an intermediate of the gas-phase ligand exchange Al(CH3)2Cl + Al(N(CH3)2)3 → Al(N(CH3)2)(CH3)Cl + Al(N(CH3)2)2(CH3) (total spin 0, having both the existing and the new bonds) was studied in ωB97M-V//ωB97X-D3(BJ) (remark: not checked against measurements), where its relative enthalpy at 298 K (vs. separated reactants) equals -148.4 kJ/mol.

Within PBE0-D3(BJ)//ωB97X-D3(BJ), the product complex (PC) for the ligand exchange IrCl3(g) + SiH(CH3)3(g) → IrHCl2(g) + SiCl(CH3)3(g) (spin triplet) (remark: not checked against measurements; strong spin-orbit coupling is left out) is found to have a relative enthalpy at 298 K (vs. separated reactants) of -169.0 kJ/mol.